According to PBE0-D3(BJ), the gas-phase reaction BMe2(Me-amd) → BMe(Me-amd) + Me (Me-amd: N,N'-dimethylacetamidinato) has an interatomic distance from boron to the carbon atom of the leaving ligand in the reactant of 1.599 Å, a total WMBO to the leaving ligand of 0.96, a relaxed bond force constant k_relaxed for the bond that dissociates of 330 N/m, an atoms-in-molecules (AIM) charge on the leaving ligand in the reactant of -0.67 e and an electronic bond dissociation energy without fragment relaxation of 461 kJ mol⁻¹.